When orthorhombic Nb3S6Se2W (space group Imm2, No. 44) is calculated with rev-vdW-DF2, the magnetic moment is 0.00 Bohr magnetons per atom.

We ran PBE0 on triclinic Na4O4Sn (space group P-1, No. 2) and found that its magnetic moment is 0.00 Bohr magnetons per atom.

We ran r2SCAN on PrTl3 (space group Pm-3m) (remark: 4f moments left out) and found that its magnetic moment is 0.00 Bohr magnetons per atom.

When tetragonal Cd3MgSe4 (space group I-42m, No. 121) is calculated with r2SCAN, the magnetic moment is 0.00 Bohr magnetons per atom.

When monoclinic MnO6Sr2Te (space group P2_1/c, No. 14) is calculated with r2SCAN, the magnetic moment is 0.00 Bohr magnetons per atom.

We ran r2SCAN on orthorhombic GeMn8 (space group Fmmm, No. 69) and found that its magnetic moment is 0.00 Bohr magnetons per atom.

When monoclinic CaLaMnO6Sb (space group Pc, No. 7) is calculated with r2SCAN+U, the magnetic moment is 0.00 Bohr magnetons per atom.

We ran r2SCAN+rVV10 on monoclinic Cd5S4Se (space group P2_1, No. 4) and found that its magnetic moment is 0.00 Bohr magnetons per atom.

We ran HSE06 on InSe3 (space group P2/c) and found that its magnetic moment is 0.00 Bohr magnetons per atom.

We ran HSE06+D3 on In2Sb4Se9 (space group P-3c1) and found that its magnetic moment is 0.00 Bohr magnetons per atom.

When rhombohedral Co4PrTh (space group R3m, No. 160) is calculated with r2SCAN (remark: 4f moments left out), the magnetic moment is 0.00 Bohr magnetons per atom.

When orthorhombic Cu6GeZn2 (space group Cmcm, No. 63) is calculated with r2SCAN, the magnetic moment is 0.00 Bohr magnetons per atom.

When hexagonal BiHZr (space group P-6m2, No. 187) is calculated with optB86b-vdW, the magnetic moment is 0.00 Bohr magnetons per atom.

We ran r2SCAN on cubic In5MgS8 (space group F-43m, No. 216) and found that its magnetic moment is 0.00 Bohr magnetons per atom.

When Pd6Te (space group R-3m) is calculated with r2SCAN, the magnetic moment is 0.00 Bohr magnetons per atom.

When monoclinic O8Ta2Zn3 (space group C2/c, No. 15) is calculated with HSE06, the magnetic moment is 0.00 Bohr magnetons per atom.